compound  system  functional  remark  ΔEB(O 1s, initial state) with respect to the pristine-film O average [eV]  O 1s binding energy shift in the initial-state approximation, relative to the same atom without the defect [eV]
reduced-density amorphous InGaZnO4 (ρ = 4.75 g cm⁻³)  O atom (bonded to 1 In, 1 Ga and 1 Zn; 2.84 Å from the defect) at an O vacancy (charge +2; the missing O was bonded to 2 In and 1 Ga; nearest metals In at 1.9 Å, In at 2.5 Å, Ga at 2.7 Å, Ga at 3.4 Å and In at 3.8 Å)  r²SCAN  not checked against measurements; a learned potential made the glass; without the cell's charged background, about 0.2 eV higher per unit of positive charge; with the core hole its sign may differ  0.48  0.12
non-crystalline In-Ga oxide of metal composition In:Ga = 1:1  O atom (bonded to 1 In and 2 Ga; 2.87 Å from the defect) at an O vacancy holding one H (charge -1; as H on metal; the missing O was bonded to 3 In and 1 Ga; nearest metals In at 2.0 Å, Ga at 2.1 Å, In at 2.2 Å, In at 2.4 Å and Ga at 3.2 Å)  r²SCAN  not checked against measurements; a learned potential made the glass; it may ionize in a larger cell; metals trap two of the electrons, and in HSE06 such forms are almost never as stable as charge +1; without the cell's charged background, about 0.2 eV higher per unit of positive charge; with the core hole its sign may differ  0.39  0.03
amorphous indium gallium zinc oxide with an atomic ratio of In:Ga:Zn = 2:1:1  O atom (neighbours In at 2.05 Å (which has 4 O), Ga at 2.07 Å (5 O), In at 2.14 Å (5 O), In at 2.40 Å (6 O); 3.67 Å from the defect) at an O vacancy holding two H (charge 0; as two H on metals; the missing O was bonded to 4 In; nearest metals In at 1.9 Å, In at 2.4 Å, In at 2.6 Å, In at 3.5 Å and In at 3.6 Å)  r²SCAN  not checked against measurements; a learned potential made the glass; includes a lasting rearrangement of the glass; with the core hole its sign may differ  0.77  1.07
amorphous In-Ga-Zn oxide (In:Ga:Zn = 3:1:1)  O atom (bonded to 4 In; 2.82 Å from the defect) at an O vacancy (charge +2; the missing O was bonded to 3 In and 1 Ga; nearest metals Ga at 2.1 Å, In at 2.5 Å, In at 2.5 Å, In at 2.7 Å and In at 3.3 Å)  r²SCAN  not checked against measurements; a learned potential made the glass; without the cell's charged background, about 0.2 eV higher per unit of positive charge; with the core hole its sign may differ  0.47  0.07